Computed values

GGA-PBEsol predicts that trigonal WTiS3Se (space group P3m1) (under 3 GPa) has a density of electronic states g(E) within roughly 0.2 eV on either side of the Fermi level of 0.279 states/eV per atom.
LAK gives orthorhombic GaAl5N6 (space group Amm2) a direction-averaged hole mass mh (harmonic mean) of 0.543 m_0.
GGA-PBEsol predicts that rock-salt indium nitride has a crystal density of 8.510 g/cm³ and a lattice parameter a of 4.650 Å. Measurements on InN (wurtzite, P63mc) find a density of 6.99 g/cm³.
SevenNet-l3i5 (machine-learned potential) predicts that an isolated sheet of niobium disulfide (remark: without LO-TO splitting) has an ω_max(Γ) of 350 cm^-1.
LDA predicts that BaGeO2S (space group P4/mmm) (at 10 GPa) has a Fermi-level density of states of 0.145 states/eV per atom.
LDA predicts that SiGe (space group P63mc) (-3% biaxial strain in the (0001) plane) has a lowest zone-centre optic mode frequency (negative when imaginary) of 53.94 cm^-1.
GGA-PBEsol gives orthorhombic InGa2As3 (space group Imm2) (+1% equibiaxial strain in (010), other strain components zero) a strain-induced change in total energy of 2.216 meV/atom and an average in-plane stress (tensile positive) of 1.420 GPa.
rev-vdW-DF2 predicts that SnMoTe4 (space group P2/m) has an atomic volume of 28.7 Å3/atom.